[rev-vdW-DF2] the reaction TiNCl3* → TiCl3* + N* on N/Ti-terminated TiN(100): Ti-N distance in the transition state (breaking bond) = 2.63 Å, magnitude of the transition state's imaginary frequency (rigid slab) = 34 cm-1, net Bader charge on the adsorbate in the transition state = -1.15 e, zero-point correction to the forward barrier = -0.03 eV
[rev-vdW-DF2] reaction Ti(N(CH3)2)2Cl2* → Ti(N(CH3)2)Cl2* + N(CH3)2* on Al-terminated γ-TiAl(110): Ti-N distance in the transition state (breaking bond) = 3.49 Å, magnitude of the transition state's imaginary frequency (rigid slab) = 102 cm-1, net Bader charge on the adsorbate in the transition state = -1.78 e, zero-point correction to the forward barrier = -0.06 eV
[rev-vdW-DF2] reaction Ti(N(CH3)2)3(Cp)* + H* → Ti(N(CH3)2)2(Cp)* + HN(CH3)2* on Si-terminated C49-TiSi2(021) (axes a < c < b) (remark: the saddle is only one stage's, and another may be higher; DFT didn't follow the whole path): Ti-N distance in the transition state (breaking bond) = 2.07 Å, N-H distance in the transition state (forming bond) = 1.48 Å, magnitude of the transition state's imaginary frequency (rigid slab) = 1045 cm-1, net Bader charge on the adsorbate in the transition state = -0.09 e, zero-point correction to the forward barrier = -0.05 eV